ordered Ga0.5Al0.5Sb (space group #115), gallium-site potassium, alloy with an ordered atomic arrangement by r2SCAN+rVV10 with HSE06 band edges (remark: spin-orbit coupling matters here, and is left out; a charge may not be stable) -> (0/2-) CTL above the VBM 0.56 eV, (0/2-) CTL below the CBM 0.53 eV